Calculated properties

| Formula | Symmetry | Theory | Absorption of a small sphere in water (400 to 700 nm) [μm²/μm³] | Absorption of a small sphere in water (700 to 1350 nm) [μm²/μm³] |
|---|---|---|---|---|
| monoclinic CaMg$_9$Ag$_3$ | C2/m | r2SCAN meta-GGA | 16 | 2.3 |
| tetragonal Sr$_2$MgPt$_4$In$_3$ | P-4m2 | r2SCAN meta-GGA | 29 | 5.2 |
| orthorhombic HfRuP | Pnma | r2SCAN meta-GGA | 11 | 3.1 |
| WNi9Sn2 | P4/mmm | r2SCAN meta-GGA | 13 | 3.1 |
| orthorhombic Zr$_4$IrN$_2$ | Cmcm | r2SCAN meta-GGA | 18 | 4.5 |
| orthorhombic ZrTi$_2$As | Cmcm | r2SCAN meta-GGA | 13 | 5.0 |
| tetragonal Sr$_2$Ir$_3$CuAs$_4$ | P-4m2 | r2SCAN meta-GGA | 26 | 6.7 |
| tetragonal MnRhAl$_2$ | P4/mmm | r2SCAN meta-GGA | 19 | 6.9 |